Simulation summary

Crystal; System; Theory; Remark; E_f (q = +3) [eV]; E_f (q = +1) [eV]
interstitial copper near the interface between amorphous HfO2 and the underlying amorphous InGaZn4O7; 1.7 Å into the amorphous InGaZn4O7 from interface 2, bonded to 4 O at charge +3, bonded to 3 O + 2 Zn at charge +1, Fermi level at the VBM of amorphous InGaZn4O7, against fcc Cu; DFT-HSE06; "one site in one model; includes a wider rearrangement of the stack; a hybrid's energy for a metal is a doubtful reference; not checked against measurements"; -4.22; -0.99